r²SCAN predicts that CaRuGe (P4/nmm, No. 129) has a bulk modulus B0 of 71 GPa.

r2SCAN+rVV10 predicts that C14H8N2O4 (Pc, No. 7) has an a-axis hole mass mh,a of 2.7 mₑ, a mh* (⊥ ab plane) of 16 mₑ and a m*h,b of 23 mₑ.